DFT results

reaction Ni(dmap)2* → Ni(dmap)* + dmap* on Ni/Si-terminated NiSi(010) (axes b < a < c), dmap: 1-dimethylamino-2-propoxide / rev-vdW-DF2 / transition-state Ni–O bond length for the bond being broken: 2.22 Å / magnitude of the imaginary frequency at the transition state in the rigid-slab approximation: 59 cm⁻¹ / Bader charge on the adsorbate in the transition state (net): -1.18 e / change in forward activation energy on including zero-point energy: -0.01 eV